r2SCAN+U run on NiAsO2 [P1, #1] finished: E(VB) − E(VB−1) in the spin channel of the valence-band maximum = 0.44 eV
r²SCAN run on PuRuF6 [P-1, #2] finished: E(VB) − E(VB−1) in the spin channel of the valence-band maximum = 0.14 eV
r2SCAN+U+rVV10 run on ZnCoCl4 [C222_1, #20] finished: E(VB) − E(VB−1) in the spin channel of the valence-band maximum = 0.07 eV
r2SCAN+U run on Li4Cr3Sn2V3O16 [P1, #1] finished: E(VB) − E(VB−1) in the spin channel of the valence-band maximum = 0.04 eV
r²SCAN run on Mg2CoCr3S8 [R-3m] finished: E(VB) − E(VB−1) in the spin channel of the valence-band maximum = 0.00 eV
r2SCAN+U run on LiInCr4O8 [F-43m] finished: E(VB) − E(VB−1) in the spin channel of the valence-band maximum = 0.00 eV
r²SCAN run on CuCd2NpO6 [C2/m] finished: E(VB) − E(VB−1) in the spin channel of the valence-band maximum = 0.43 eV
r2SCAN+rVV10 run on Cs2ReBr2Cl4 [I4/mmm, #139] finished: E(VB) − E(VB−1) in the spin channel of the valence-band maximum = 0.00 eV
r²SCAN run on AcCuIrO5 [P-1, #2] finished: E(VB) − E(VB−1) in the spin channel of the valence-band maximum = 0.18 eV
r2SCAN+rVV10 run on C14H20CuN4O12Zn [P-1] finished: E(VB) − E(VB−1) in the spin channel of the valence-band maximum = 0.70 eV, splitting between the highest spin-up and highest spin-down valence states = 0.51 eV
r2SCAN+U run on Mn2FeTi3(PO4)6 [R3, #146] finished: E(VB) − E(VB−1) in the spin channel of the valence-band maximum = 2.46 eV, splitting between the highest spin-up and highest spin-down valence states = 1.70 eV
r²SCAN run on Cu3Sn(PO4)4 [Pm, #6] finished: E(VB) − E(VB−1) in the spin channel of the valence-band maximum = 0.14 eV